First-principles data

Formula  System  Method  Remark  Result
amorphous oxide of In and Zn in the atomic ratio 1:2  O atom (bonded to 1 In and 3 Zn; 3.04 Å from the defect) at an O vacancy (charge +2; the missing O was bonded to 1 In and 3 Zn; nearest metals Zn at 2.5 Å, In at 2.8 Å, Zn at 2.9 Å, Zn at 3.0 Å and Zn at 3.1 Å)  r2SCAN meta-GGA  such values missed their lab check; a learned potential made the glass  quadrupole coupling C_Q of ¹⁷O 1.99 MHz; field-gradient asymmetry η 0.85
a-In–Ga–Zn–O with cation ratio In:Ga:Zn = 3:1:1  O atom (bonded to 4 In; 3.44 Å from the defect) at an O vacancy holding two H (charge +2; as one H on metal and a hydroxyl; the missing O was bonded to 1 In and 2 Ga; nearest metals Ga at 1.9 Å, Ga at 2.2 Å, In at 2.8 Å, In at 3.4 Å and In at 3.5 Å)  HSE06 on r2SCAN geometries  such values missed their lab check; a learned potential made the glass  quadrupole coupling C_Q of ¹⁷O 1.61 MHz
amorphous oxide of Ga and Zn in the atomic ratio 1:5  O atom (bonded to 1 Ga and 2 Zn; 2.80 Å from the defect) at an O vacancy holding two H (charge 0; as two H on metals; the missing O was bonded to 1 Ga and 3 Zn; nearest metals Ga at 1.8 Å, Zn at 2.0 Å, Zn at 2.7 Å, Zn at 2.8 Å and Zn at 3.1 Å)  r2SCAN meta-GGA  such values missed their lab check; a learned potential made the glass  quadrupole coupling C_Q of ¹⁷O 4.47 MHz; field-gradient asymmetry η 0.80
a-In–Ga–Zn–O with cation ratio In:Ga:Zn = 2:3:1  O atom (bonded to 1 In and 2 Ga; 2.78 Å from the defect) at an O vacancy (charge 0; the missing O was bonded to 1 In, 2 Ga and 1 Zn; nearest metals In at 1.6 Å, Ga at 1.7 Å, Ga at 2.3 Å, Zn at 2.8 Å and Ga at 3.4 Å)  HSE06 on r2SCAN geometries  such values missed their lab check; a learned potential made the glass  quadrupole coupling C_Q of ¹⁷O 3.86 MHz
amorphous oxide of In and Ga in the atomic ratio 1:1  O atom (bonded to 3 Ga; 3.34 Å from the defect) at an O vacancy (charge 0; the missing O was bonded to 1 In and 2 Ga; nearest metals In at 1.3 Å, Ga at 1.6 Å, In at 3.5 Å, Ga at 3.5 Å and Ga at 3.5 Å)  LAK on r2SCAN geometries  such values missed their lab check; a learned potential made the glass; includes a lasting rearrangement of the glass  quadrupole coupling C_Q of ¹⁷O 4.63 MHz
a-In–Ga–Zn–O with cation ratio In:Ga:Zn = 1:1:2  O atom (bonded to 1 In, 1 Ga and 2 Zn; 3.49 Å from the defect) at an O vacancy with one H 3.4 Å away (charge -1; as H on metal; the missing O was bonded to 1 Ga and 3 Zn; the metals nearest to the vacant site are Zn at 1.5 Å, Ga at 1.6 Å, Zn at 2.8 Å, Zn at 3.3 Å and Zn at 3.4 Å)  LAK on r2SCAN geometries  such values missed their lab check; a learned potential made the glass; metals trap two of the electrons, and in HSE06 such forms are almost never as stable as charge +1  quadrupole coupling C_Q of ¹⁷O 2.03 MHz
a-In–Ga–Zn–O with cation ratio In:Ga:Zn = 1:2:1  O atom (bonded to 1 In, 1 Ga and 1 Zn; 3.05 Å from the defect) at an O vacancy holding one H (charge +1; as H on metal; the missing O was bonded to 1 In and 2 Ga; nearest metals Ga at 1.8 Å, In at 2.3 Å, Zn at 2.8 Å, Zn at 2.8 Å and Zn at 3.1 Å)  r2SCAN meta-GGA  such values missed their lab check; a learned potential made the glass  quadrupole coupling C_Q of ¹⁷O 5.33 MHz; field-gradient asymmetry η 0.28
amorphous oxide of In and Ga in the atomic ratio 3:1  O atom (bonded to 2 In and 1 Ga at 1.95 to 2.11 Å), pristine, quenched model 7  HSE06 on r2SCAN geometries  such values missed their lab check; a learned potential made the glass  quadrupole coupling C_Q of ¹⁷O 4.70 MHz
amorphous oxide of In and Zn in the atomic ratio 5:1  O atom (bonded to 3 In and 1 Zn; 3.09 Å from the defect) at an O vacancy (charge +2; the missing O was bonded to 3 In; nearest metals In at 1.9 Å, In at 2.0 Å, In at 2.2 Å, In at 3.7 Å and In at 3.9 Å)  LAK on r2SCAN geometries  such values missed their lab check; a learned potential made the glass  quadrupole coupling C_Q of ¹⁷O -1.47 MHz
a-In–Ga–Zn–O with cation ratio In:Ga:Zn = 2:1:2  O atom (of a hydroxyl; neighbours Zn at 1.92 Å (which has 4 O), In at 2.46 Å (4 O), In at 2.59 Å (6 O); H at 0.992 Å; 0.99 Å from the defect) at interstitial H (charge -1; as a hydroxyl; nearest metals Zn at 2.5 Å, In at 2.8 Å, In at 3.0 Å, In at 3.1 Å and Zn at 3.2 Å)  r2SCAN meta-GGA  such values missed their lab check; a learned potential made the glass; metals trap two of the electrons, and in HSE06 such forms are almost never as stable as charge +1  quadrupole coupling C_Q of ¹⁷O -4.41 MHz; field-gradient asymmetry η 0.82
a-In–Ga–Zn–O with cation ratio In:Ga:Zn = 2:1:3  O atom (bonded to 3 Zn at 1.81 to 1.94 Å), pristine, quenched model 5  HSE06 on r2SCAN geometries  such values missed their lab check; a learned potential made the glass  quadrupole coupling C_Q of ¹⁷O 4.98 MHz
amorphous oxide of Ga and Zn in the atomic ratio 1:1  O atom (bonded to 1 Ga and 3 Zn; to 4 Zn without the defect; 2.40 Å from the defect) at an O vacancy (charge +2; the missing O was bonded to 2 Ga and 2 Zn; nearest metals Ga at 1.9 Å, Zn at 2.2 Å, Zn at 2.3 Å, Ga at 3.3 Å and Zn at 3.6 Å)  HSE06 on r2SCAN geometries  such values missed their lab check; a learned potential made the glass; includes a lasting rearrangement of the glass  quadrupole coupling C_Q of ¹⁷O -4.74 MHz
amorphous oxide of Ga and Zn in the atomic ratio 2:1  O atom (bonded to 1 Ga and 2 Zn; 2.39 Å from the defect) at an O vacancy holding one H (charge -1; as H on metal; the missing O was bonded to 2 Ga and 2 Zn; nearest metals Ga at 1.6 Å, Ga at 2.1 Å, Zn at 2.4 Å, Zn at 3.3 Å and Zn at 3.4 Å)  HSE06 on r2SCAN geometries  such values missed their lab check; a learned potential made the glass; metals trap two of the electrons; includes a lasting rearrangement of the glass  quadrupole coupling C_Q of ¹⁷O 6.31 MHz
amorphous Ga2O3 (a-Ga2O3)  O atom (neighbours Ga at 1.86 Å (which has 5 O), Ga at 1.88 Å (4 O), Ga at 2.01 Å (4 O); 2.1 Å from the defect) at an O vacancy (charge +2; the missing O was bonded to 3 Ga; nearest metals Ga at 1.9 Å, Ga at 2.2 Å, Ga at 2.9 Å, Ga at 3.0 Å and Ga at 3.2 Å)  r2SCAN meta-GGA  such values missed their lab check; a learned potential made the glass; includes a lasting rearrangement of the glass  quadrupole coupling C_Q of ¹⁷O 5.21 MHz; field-gradient asymmetry η 0.44
a-In–Ga–Zn–O with cation ratio In:Ga:Zn = 2:1:1  O atom (bonded to 1 In and 2 Ga; to 2 In and 2 Ga without the defect; 2.92 Å from the defect) at an O vacancy (charge +2; the missing O was bonded to 2 Ga and 1 Zn; nearest metals Ga at 1.8 Å, Zn at 1.9 Å, Ga at 2.7 Å, Ga at 2.7 Å and Ga at 3.4 Å)  LAK on r2SCAN geometries  such values missed their lab check; a learned potential made the glass  quadrupole coupling C_Q of ¹⁷O -3.01 MHz
a-In–Ga–Zn–O with cation ratio In:Ga:Zn = 10:1:1  O atom (bonded to 2 In and 1 Ga; to 2 In, 1 Ga and 1 Zn without the defect; 3.08 Å from the defect) at an O vacancy with one H 2.6 Å away (charge -1; as H on metal; the missing O was bonded to 3 In; the metals nearest to the vacant site are In at 1.9 Å, In at 2.2 Å, In at 2.3 Å, In at 2.9 Å and Zn at 3.2 Å)  LAK on r2SCAN geometries  such values missed their lab check; a learned potential made the glass; it may ionize in a larger cell; metals trap two of the electrons, and in HSE06 such forms are almost never as stable as charge +1  quadrupole coupling C_Q of ¹⁷O 3.89 MHz
amorphous In2O3  O atom (bonded to 3 In; 3.87 Å from the defect) at interstitial H (charge -1; as a hydroxyl; nearest metals In at 2.6 Å, In at 2.7 Å, In at 2.7 Å, In at 2.9 Å and In at 2.9 Å)  r2SCAN meta-GGA  such values missed their lab check; a learned potential made the glass; metals trap two of the electrons, and in HSE06 such forms are almost never as stable as charge +1; includes a lasting rearrangement of the glass  quadrupole coupling C_Q of ¹⁷O 4.82 MHz; field-gradient asymmetry η 0.82
a-In–Ga–Zn–O with cation ratio In:Ga:Zn = 3:1:2  O atom (bonded to 1 Ga and 3 Zn; 2.65 Å from the defect) at an O vacancy (charge +2; the missing O was bonded to 1 In, 2 Ga and 1 Zn; nearest metals Zn at 2.2 Å, Ga at 2.3 Å, Ga at 2.4 Å, In at 2.5 Å and Zn at 3.4 Å)  r2SCAN meta-GGA  such values missed their lab check; a learned potential made the glass  quadrupole coupling C_Q of ¹⁷O -3.73 MHz; field-gradient asymmetry η 0.39
amorphous In-Zn oxide (In:Zn = 2:1)  O atom (bonded to 3 In; 3.31 Å from the defect) at interstitial H (charge -1; as a hydroxyl; nearest metals Zn at 2.4 Å, In at 2.5 Å, Zn at 2.6 Å, In at 2.8 Å and In at 3.1 Å)  r2SCAN meta-GGA  such values missed their lab check; a learned potential made the glass; metals trap two of the electrons, and in HSE06 such forms are almost never as stable as charge +1; includes a lasting rearrangement of the glass  quadrupole coupling C_Q of ¹⁷O 4.32 MHz; field-gradient asymmetry η 0.33
a-In–Ga–Zn–O with cation ratio In:Ga:Zn = 5:1:3  O atom (bonded to 4 In at 2.07 to 2.34 Å), pristine, quenched model 5  r2SCAN meta-GGA  such values missed their lab check; a learned potential made the glass  quadrupole coupling C_Q of ¹⁷O 3.71 MHz; field-gradient asymmetry η 0.44
amorphous In-Ga oxide (In:Ga = 1:2)  O atom (bonded to 3 Ga at 1.85 to 2.28 Å), defect-free, quenched sample 6  HSE06 on r2SCAN geometries  such values missed their lab check; a learned potential made the glass; the sign means little, as η is near 1  quadrupole coupling C_Q of ¹⁷O -5.02 MHz
amorphous oxide of In and Zn in the atomic ratio 1:3  O atom (bonded to 1 In and 3 Zn; 3.44 Å from the defect) at an O vacancy (charge 0; the missing O was bonded to 2 In and 1 Zn; nearest metals In at 2.0 Å, In at 2.1 Å, Zn at 2.6 Å, Zn at 2.8 Å and Zn at 3.4 Å)  HSE06 on r2SCAN geometries  such values missed their lab check; a learned potential made the glass; it may ionize in a larger cell  quadrupole coupling C_Q of ¹⁷O 2.43 MHz
amorphous oxide of In and Ga in the atomic ratio 2:1  O atom (bonded to 1 In and 2 Ga; 3.36 Å from the defect) at an O vacancy holding one H (charge -1; as H on metal; the missing O was bonded to 1 In and 2 Ga; nearest metals Ga at 1.7 Å, Ga at 1.9 Å, In at 1.9 Å, In at 3.2 Å and In at 3.3 Å)  r2SCAN meta-GGA  such values missed their lab check; a learned potential made the glass; it may ionize in a larger cell; metals trap two of the electrons, and in HSE06 such forms are almost never as stable as charge +1  quadrupole coupling C_Q of ¹⁷O 5.50 MHz; field-gradient asymmetry η 0.61
non-crystalline InGaZnO4 formed by cooling at 3 kelvin per picosecond  O atom (bonded to 1 In and 2 Ga; 3.18 Å from the defect) at an O vacancy (charge 0; the missing O was bonded to 2 In and 1 Ga; nearest metals In at 1.4 Å, In at 2.3 Å, Ga at 2.4 Å, In at 3.1 Å and Zn at 3.2 Å)  LAK on r2SCAN geometries  such values missed their lab check; a learned potential made the glass  quadrupole coupling C_Q of ¹⁷O 4.44 MHz